DFT results

* m-HfO₂, complex formed by an In-on-Hf substitution and an Al-on-Hf substitution, charge -1, spin 1/2, about C1 symmetry, nucleus: O with 3 Hf at 2.10 to 2.14 Å and 1 O at 2.15 Å, 2.15 Å from the atom with the most spin: DD-PBE0 on HSE06 geometries (remark: this charge is never the stable one) ¹⁷O A_iso -68.3 MHz, ¹⁷O dipolar hyperfine coupling T (A∥ = a_iso + 2T) -61.8 MHz, ¹⁷O quadrupole coupling constant -4.89 MHz, Voronoi atomic spin population ρ 0.371 electrons